magnesium mercury zinc telluride (Mg2HgZnTe4) (Pmm2), (100) plane strained biaxially by +1.6%, remaining dimensions unchanged by r2SCAN+D3(BJ) (remark: without LO-TO splitting) → top optical phonon 258 cm-1